| formula | symmetry | theory | DOS within ~0.2 eV of EF [states/eV per atom] |
|---|---|---|---|
| AsPt2SnSr | P21/m | rMS-RPBEl | 0.448 |